Computed values

Formula; Symmetry; Case; Theory; Remark; Magnetic moment per atom [μ_B/atom]; experimental value
Tl2VCS; P-6m2; -; r2SCAN meta-GGA; -; 0.20; -
Bi2RuVO6; P4/mmm; at 8 GPa; vdW-DF-C09; -; 0.06; -
Mn2SbNbO6; Cmcm, #63; -; PBE+U; -; 0.00; -
Ni2B2O5; P-1, #2; -; r2SCAN meta-GGA; -; 0.22; -
Ni3SO6; R3; +0.75% biaxial strain in the (0001) plane; DFT (PBE); not the ground state; 0.60; -
ordered CrSe0.5Te0.5; P-6m2, #187; -; DFT (PBEsol); -; 1.72; -
Mn3NiNaO8; Cm, #8; -; PBE+U; -; 0.77; -
Ru2FeV; Fm-3m; -; revPBE; -; 1.05; -
NbVS3Te; P3m1; -; r2SCAN meta-GGA; -; 0.05; -
Ni9Pt2Fe; P4/mmm, #123; under uniaxial strain of +1% in the [001] direction; DFT (PBE); -; 0.79; -
KNaNiF4; Fmm2; +2% biaxial strain in the (110) plane, other dimensions held; DFT (PBE); -; 0.00; -
Ni3K2RbF9; P6_3/mmc, #194; -; r2SCAN meta-GGA; -; 0.00; -
Co3Pd3FeMn; P2/m, #10; (010) in-plane biaxial strain of +4.5%, no out-of-plane cell relaxation; DFT (PBEsol); -; 1.62; -
face-centered cubic Ni; -; collinear AFM, moments changing sign from one (001) plane to the next; r2SCAN meta-GGA; -; 0.00; Ni (Fm-3m): saturation moment per atom = 0.616 μB (extrapolated to 0 K)
Co12Ti2P7; P-6, #174; -; DFT (PBE); -; 0.27; -
MnLi2C2O6; P2_1/c, #14; -; PBE+U; -; 0.00; -